Simulation summary

compound; symmetry; case; method; result; experimental value
K2AgSbTe3; P213; -; hybrid DFT (HSE06); calculated minimum vertical gap between the valence and conduction bands 1.91 eV; -
tetragonal Nb5WPb2; P4mm, No. 99; -; DFT (r2SCAN); net magnetic moment μ 0.0 μB/atom; -
grossite CaAl4O7; -; -; hybrid DFT (HSE06); "electron complexity factor (HSE06) 1; HSE06 conduction-band effective mass in the light-mass direction 0.42 m₀; effective mass m* of electrons along the axis of largest mass from the HSE06 hybrid functional 0.45 m₀; minimum vertical separation between the two lowest conduction bands near the CBM (HSE06) 2.5 eV; assured n-type complexity factor calculated with the HSE06 hybrid functional 1; assured electron density-of-states effective mass (HSE06) 0.43 m₀"; -
orthorhombic Ti20S21; Pmm2, No. 25; -; r2SCAN+rVV10; "exfoliation energy normalised by in-plane area 34.3 meV/Å^2; non-dispersion part of the exfoliation energy 10.2 meV/Å^2"; -
KBaWN3; Cmce; -; derived from HSE06, and from the study of doping limits (r2SCAN, against HSE06's band edges); Fermi energy range ΔEF between the two doping limits 1.91 eV; -
tetragonal Pd2Al; I4/mmm, No. 139; -; DFT (r2SCAN); "shear modulus G 58 GPa; Young's modulus 157 GPa"; -
cubic SrErPt4; F-43m, No. 216; (100) surface; DFT (r2SCAN); surface formation energy 1.1 J/m2; -
tetragonal Ca2ThMoO4(PO4)2; I41/amd, No. 141; -; DFT (r2SCAN); formation enthalpy -3.0 eV per atom; -
tetragonal Nb3Ge; P42/n, No. 86; -; DFT (r2SCAN); formation enthalpy -0.4 eV per atom; -
monoclinic PdCu3Zn2; C2/m, No. 12; -; DFT (r2SCAN); compression modulus 150 GPa; -
orthorhombic Hf3TiN2; Amm2, No. 38; (102) surface; DFT (r2SCAN); surface formation energy 2.2 J/m2; -
orthorhombic Na2La2Ag(BO3)3; Ima2, No. 46; -; DFT (r2SCAN); compression modulus 88 GPa; -
hexagonal Ni2AlSi; P63/mmc, No. 194; (11-20) surface, without spin polarization; DFT (r2SCAN); E_vac − EF 5.0 eV; -
Hf10RuSb5; I422; -; DFT (r2SCAN); mean atomic volume 21 Å³/atom; -
Mo5SiB2 T2 phase; -; (001) surface; RPBE; E_ads(O) from RPBE -1.52 eV; -
hexagonal PbO2; P63mc, No. 186; -; hybrid DFT (HSE06); calculated band gap Eg 1.1 eV; PbO2 (β, P42/mnm): optical gap 1.7 eV